Computed values

Q: What does RPA@PBEsol give for Co2InGe (Fm-3m) (remark: doubtful: it includes the strain energy of another functional's geometry)?
A: The ΔE_f is 0.16 eV atom⁻¹.

Q: What does GGA-PBEsol give for Cd5S3SeTe (R3m, #160)?
A: The ΔE_f is -0.45 eV atom⁻¹.

Task: estimate the MACE-MPA-0 (machine-learned potential) result for S2Sb2Se (Immm, #71).
Answer: ΔE_f -0.18 eV atom⁻¹

Task: estimate the N12 result for AlCW2 (P63/mmc, #194).
Answer: ΔE_f -0.09 eV atom⁻¹

Task: estimate the OFR2 result for Ba2MgO6Se (Fm-3m, #225).
Answer: ΔE_f -2.15 eV atom⁻¹

Q: What does GGA-PBEsol give for CdMg3SeTe4Zn (Cm, #8)?
A: The ΔE_f is -0.69 eV atom⁻¹.

In experiments on Cu3Sn (Pmmn), the formation enthalpy is -32.8 kJ/mol, or -0.085 eV/atom (orthorhombic Cu3Ti type).
Task: estimate the HSE result for ε-Cu3Sn (Pmmn, #59).
Answer: ΔE_f -0.05 eV atom⁻¹

Task: estimate the HSE result for Be4CdTe5 (P3m1, #156).
Answer: ΔE_f -0.44 eV atom⁻¹

Task: estimate the SevenNet-l3i5+D3(BJ) (machine-learned potential) result for Cl6CsIrNi (P312, #149).
Answer: ΔE_f -0.94 eV atom⁻¹

Task: estimate the r²SCAN result for Ge5Sr2Zn3 (P-4m2, #115).
Answer: ΔE_f -0.26 eV atom⁻¹

Q: What does HSE give for GeS4Si (C2, #5)?
A: The ΔE_f is -0.53 eV atom⁻¹.

Task: estimate the r²SCAN result for CSiTi3 (Pm-3m, #221).
Answer: ΔE_f -0.67 eV atom⁻¹

Task: estimate the MACE-MPA-0 (machine-learned potential) result for AgZnGaSe3 (Cm).
Answer: ΔE_f -0.54 eV atom⁻¹

Q: What does GGA-PBEsol give for CaMnMoP2 (I-4m2, #119)?
A: The ΔE_f is -0.72 eV atom⁻¹.

Q: What does MS1 give for Nb2S8TaZr (P-6m2, #187) (remark: doubtful: it includes the strain energy of another functional's geometry)?
A: The ΔE_f is -1.10 eV atom⁻¹.

Task: estimate the HSE result for YSn3N4 (P63/mmc).
Answer: ΔE_f 0.02 eV atom⁻¹

Task: estimate the GGA-PBEsol result for AuPd3Ta4 (Pm, #6).
Answer: ΔE_f -0.16 eV atom⁻¹

Task: estimate the GGA-PBEsol result for CuInIrZr (F-43m, #216).
Answer: ΔE_f -0.43 eV atom⁻¹

Task: estimate the SevenNet-l3i5 (machine-learned potential) result for AuPdSn4 (I-4m2, #119).
Answer: ΔE_f -0.16 eV atom⁻¹

Task: estimate the GGA-PBEsol result for Y2CoIn8 (P4/mmm).
Answer: ΔE_f -0.37 eV atom⁻¹

Q: What does HSE06+D3(BJ) give for BiInS3 (Cmc21) (remark: doubtful: it includes the strain energy of another functional's geometry)?
A: The ΔE_f is -0.59 eV atom⁻¹.

Task: estimate the r²SCAN+D3(BJ) result for AsAuS (Pca21, #29).
Answer: ΔE_f -0.14 eV atom⁻¹

Q: What does r²SCAN give for C2P2Te3 (Pnma, #62) (remark: doubtful: it includes the strain energy of another functional's geometry)?
A: The ΔE_f is 0.85 eV atom⁻¹.

Task: estimate the HSE result for Ag4Sr (I4/mmm, #139) (remark: doubtful: it includes the strain energy of another functional's geometry).
Answer: ΔE_f -0.11 eV atom⁻¹

Q: What does MACE-MPA-0 (machine-learned potential) give for NaBiTi2O6 (P4mm)?
A: The ΔE_f is -2.58 eV atom⁻¹.

Task: estimate the MACE-MPA-0 (machine-learned potential) result for Co3Ir3Al5Ge (Cmm2).
Answer: ΔE_f -0.65 eV atom⁻¹

Task: estimate the HSE result for Cr6SiSn (P-3, #147) (remark: doubtful: it includes the strain energy of another functional's geometry).
Answer: ΔE_f 0.81 eV atom⁻¹

Task: estimate the PET-OMAD-S (machine-learned potential) result for As2Si2TaV (P4mm, #99).
Answer: ΔE_f -0.55 eV atom⁻¹

Q: What does GGA-PBEsol give for In2PbZnCl6 (R-3)?
A: The ΔE_f is -0.98 eV atom⁻¹.

Task: estimate the GGA-PBEsol result for KCd2F5 (Immm).
Answer: ΔE_f -2.30 eV atom⁻¹

In experiments on AlAsO4 (P3121), the formation enthalpy is -1431.1 kJ/mol (298.15 K).
Task: estimate the RPA@r²SCAN result for AlAsO4 (Cmcm).
Answer: ΔE_f -2.26 eV atom⁻¹

Q: What does MACE-MPA-0 (machine-learned potential) give for AlCoMg3PtY3 (P-6, #174)?
A: The ΔE_f is -0.44 eV atom⁻¹.